Calculated properties

interfacial Ni in the Cu(111)/Al₂O₃(0001) coincidence interface (alpha polymorph of Al₂O₃, Al-terminated), most stable site, one solute atom per 0.72 nm², matched at 13:4 surface cells, rotated by 13.9°, Al2O3 strained by -4.2% and -4.2%; DFT-r2SCAN (remark: an idealized interface, with no sites tried inside the Al2O3); shortest Ni-O distance from the solute: 1.97 Å; shortest Ni-Cu distance from the solute: 2.29 Å; shortest Ni-Al distance from the solute: 2.62 Å; Bader charge of the Ni solute: 0.56 e; Hirshfeld magnetic moment of the Ni solute: 1.23 μB; Voronoi volume of the Ni solute: 11.4 Å³